Q: What does WC give for a neutral Ca vacancy (12-fold site) in Ca6ZnAl (space group C2/m) (32-atom cell)?
A: The density of states within about 0.4 eV of the Fermi level is 0.869 states/eV per atom.